At the diffusion Monte Carlo on cohesion (with LDA's fixed nodes) level, fluoro-tremolite Ca2Mg5Si8O22F2 shows a diffusion Monte Carlo cohesive energy of 6.15 eV per atom.

Experiment gives MgTe (phase not stated) a cohesive energy of 571 kJ/mol (heats of formation). At the diffusion Monte Carlo on cohesion (with LDA's fixed nodes) level, rock-salt magnesium telluride shows a diffusion Monte Carlo cohesive energy of 3.00 eV per atom.

At the diffusion Monte Carlo on cohesion (with LDA's fixed nodes) level, orthorhombic Cs3 P1 Se4 in Pnma shows a diffusion Monte Carlo cohesive energy of 3.08 eV per atom.

According to diffusion Monte Carlo on cohesion (with LDA's fixed nodes), trigonal Cl3 K2 Na1 in P-3m1 has a diffusion Monte Carlo cohesive energy of 3.36 eV per atom.

At the diffusion Monte Carlo on cohesion (with LDA's fixed nodes) level, trigonal In1 S3 Si1 in P-31m shows a diffusion Monte Carlo cohesive energy of 3.94 eV per atom.

According to diffusion Monte Carlo on cohesion (with LDA's fixed nodes), cubic Na6 O1 Te2 in Fm-3m has a diffusion Monte Carlo cohesive energy of 2.73 eV per atom.

At the diffusion Monte Carlo on cohesion (with LDA's fixed nodes) level, trigonal Ag2 Ca1 Te2 in P-3m1 shows a diffusion Monte Carlo cohesive energy of 3.23 eV per atom.

According to diffusion Monte Carlo on cohesion (with LDA's fixed nodes), rhombohedral Ca3 Mg1 Te4 in R-3m has a diffusion Monte Carlo cohesive energy of 3.851 eV per atom.